Compound & Case & Method & Remark & Overall reaction energy per removed atom [eV] \\
\hline
fluorinated (-111) surface of monoclinic ZrO2 with 18.0 F atoms per nm² & reaction Zr* + 4 F* + 3 H(Me2amd)(g) → Zr vacancy + ZrF(Me2amd)3(g) + 3 HF(g) (Me2amd = N,N'-dimethylacetamidinate) at a top Zr atom (originally bonded to 6 F; already out on the surface, 6.4 Å from its lattice site), restructured surface, 1.33 nm² supercell & RPBE//r²SCAN+rVV10 & r2SCAN+rVV10 missed its lab check on which materials etch; the surface has many rebuilt forms, and lower ones may exist; the surface is metastable, as it has a lower form & 3.51 \\